Q: What does rev-vdW-DF2 give for BH3 on the (0001) surface of ruthenium precovered with 11.8 oxygen atoms per nm² (surface cell area 1.02 nm²)?
A: The shortest B–Ru bond length between adsorbate and surface is 2.16 Å, the shortest H–Ru bond length between adsorbate and surface is 1.75 Å and the longest boron-hydrogen bond length in the adsorbate is 1.36 Å.